{"formula": "rhombohedral GaScN2", "sg": "R3m", "xc": "PBEsol", "remark": "without LO-TO splitting", "maximum zone-center phonon frequency (no LO-TO splitting) [cm⁻¹]": 639}
{"formula": "HfRuNiSi2", "sg": "I-4m2", "xc": "r²SCAN", "elastic constant C33 [GPa]": 356.9, "elastic constant C44 [GPa]": 97.33, "direction-averaged Drude plasma frequency [eV]": 4.711, "unscreened plasma energy in the basal plane [eV]": 4.033, "bare c-axis plasma frequency ω_p,c [eV]": 5.835, "⟨ρλ⟩ (orientational average) [10⁻¹⁶ Ω m²]": 12.78}
{"formula": "tetragonal PdAuSn", "sg": "I4/mmm", "xc": "r2SCAN+rVV10", "electronic DOS in a window of about ±0.2 eV centered on the Fermi energy [states/eV per atom]": 0.426}
{"formula": "antifluorite K2Te", "xc": "PBEsol", "calculated E_gap [eV]": 2.2}
{"formula": "rhombohedral CuGaS2", "sg": "R-3m", "experimental value": "CuGaS2 (chalcopyrite, I-42d): bulk modulus 96 GPa", "xc": "MACE-MPA-0 (machine-learned potential)", "K_0 [GPa]": 71}
{"formula": "HfZr3N4", "sg": "P4/mmm", "xc": "r²SCAN", "E_f [eV/atom]": -1.9}
{"formula": "hexagonal TiMoAlC", "sg": "P6_3mc", "xc": "MACE-MPA-0 (machine-learned potential)", "elastic constant C44 [GPa]": 111.5, "ν_H": 0.271, "polycrystalline longitudinal elastic wave velocity v_l [km/s]": 7.703, "polycrystalline shear wave velocity [km/s]": 4.316, "θ_D^el [K]": 602.9}
{"formula": "tetragonal TiMoGe2", "sg": "P4mm", "xc": "r²SCAN", "lowest zone-center optical phonon frequency (negative if imaginary) [cm⁻¹]": 126.0, "phonon-limited basal-plane resistivity at room temperature [uOhm cm]": 13.09, "ρ_c (phonon-limited, 300 K) [uOhm cm]": 58.80, "λ": 0.405, "electronic mean free path at room temperature [nm]": 7.111}